GePb3 (space group P2/m) by PET-OMAD-S (machine-learned potential) -> volume 28 Å³ per atom
MoAl2 (space group Fm-3m) by DFT-r2SCAN -> density of states within about 0.2 eV of the Fermi level 0.510 states/eV per atom, mean Fermi velocity 5.923 10⁵ m/s, spin polarisation near the Fermi level -24.91 %